DFT results

1. TiZrPb$_{2}$O$_{6}$ [Pmm2, #25], -1% biaxial strain parallel to (100): DFT-PBEsol strain energy E$_{s}$ 1.909 meV per atom, average in-plane stress (σ$_{xx}$ + σ$_{yy}$)/2 (tensile > 0) -2.114 GPa
2. CdMg$_{3}$O$_{4}$ [Pm-3m, #221], +2% biaxial strain parallel to (001): DFT (r2SCAN) strain energy E$_{s}$ 6.730 meV per atom, average in-plane stress (σ$_{xx}$ + σ$_{yy}$)/2 (tensile > 0) 5.189 GPa
3. AlPO$_{4}$ [P6$_{3}$mc, #186], under biaxial strain of +2.4% in the (0001) plane, other dimensions fixed: PET-OMAD-S (machine-learned potential) strain energy E$_{s}$ 16.98 meV per atom, average in-plane stress (σ$_{xx}$ + σ$_{yy}$)/2 (tensile > 0) 6.108 GPa
4. Al$_{2}$PAs [P3m1, #156], +0.75% biaxial strain parallel to (0001): MACE-MPA-0+D3(BJ) (machine-learned potential) strain energy E$_{s}$ 1.360 meV per atom, average in-plane stress (σ$_{xx}$ + σ$_{yy}$)/2 (tensile > 0) 1.347 GPa
5. AlGaAsSb [P3m1, #156], -1.5% biaxial strain parallel to (0001): PBE+D3 strain energy E$_{s}$ 5.058 meV per atom, average in-plane stress (σ$_{xx}$ + σ$_{yy}$)/2 (tensile > 0) -2.009 GPa
6. SnInTa$_{2}$S$_{4}$ [P-6m2, #187], uniaxial [0001] strain of +1.5%: PET-OMat-S (machine-learned potential) strain energy E$_{s}$ 1.740 meV per atom, axial stress under uniaxial loading (tensile positive) 1.648 GPa
7. B1 LiH, uniaxial [111] strain of -1.6%: DFT-PBEsol strain energy E$_{s}$ 0.834 meV per atom, axial stress under uniaxial loading (tensile positive) -1.641 GPa
8. HfNF [F-43m, #216], uniaxial [111] strain of -3.6%: DFT-PBEsol strain energy E$_{s}$ 6.863 meV per atom
9. delafossite CuYO2 [R-3m], +6.75% shear strain between [0001] and [1-100]: PET-OMAD-S+D3(BJ) (machine-learned potential) strain energy E$_{s}$ 2.694 meV per atom, shear stress τ 0.718 GPa
10. Cd$_{2}$Pb$_{3}$Se$_{5}$ [C2/m, #12], +1% biaxial strain parallel to (001): MACE-MPA-0 (machine-learned potential) strain energy E$_{s}$ 1.447 meV per atom, average in-plane stress (σ$_{xx}$ + σ$_{yy}$)/2 (tensile > 0) 0.829 GPa
11. CuPt$_{2}$Co$_{5}$ [P3m1, #156], under biaxial strain of +1.5% in the (0001) plane, other dimensions fixed: EAM (force field) strain energy E$_{s}$ 6.888 meV per atom, average in-plane stress (σ$_{xx}$ + σ$_{yy}$)/2 (tensile > 0) 5.954 GPa
12. ScGe [Cmcm, #63], under biaxial strain of +1% in the (100) plane, other dimensions fixed: MACE-MPA-0 (machine-learned potential) strain energy E$_{s}$ 2.422 meV per atom, average in-plane stress (σ$_{xx}$ + σ$_{yy}$)/2 (tensile > 0) 1.968 GPa
13. VTi$_{4}$CN$_{4}$ [R3m, #160], +0.75% biaxial strain parallel to (0001): SevenNet-l3i5 (machine-learned potential) strain energy E$_{s}$ 1.424 meV per atom, average in-plane stress (σ$_{xx}$ + σ$_{yy}$)/2 (tensile > 0) 3.164 GPa
14. Sb$_{2}$SeTe$_{2}$ [R3m, #160], +1.6% biaxial strain parallel to (0001): PBE+D4 strain energy E$_{s}$ 3.577 meV per atom, average in-plane stress (σ$_{xx}$ + σ$_{yy}$)/2 (tensile > 0) 1.172 GPa
15. Sn$_{3}$Ge$_{4}$SeTe$_{6}$ [Cm, #8], -2% biaxial strain parallel to (001): DFT (r2SCAN) strain energy E$_{s}$ 3.747 meV per atom, average in-plane stress (σ$_{xx}$ + σ$_{yy}$)/2 (tensile > 0) -0.943 GPa
16. fluorite-type CoSi$_{2}$, -1.5% biaxial strain parallel to (111): GFN1-xTB (tight binding) strain energy E$_{s}$ 4.289 meV per atom, average in-plane stress (σ$_{xx}$ + σ$_{yy}$)/2 (tensile > 0) -3.452 GPa